surface reaction Ta(N(CH3)2)(ads) → Ta(ads) + N(CH3)2(ads) on Al3Ta(110) (Al termination) by rev-vdW-DF2 (remark: this method missed its lab check; no saddle was found on the path) → peak energy of the proposed reaction pathway with respect to the adsorbed reactant 0.54 eV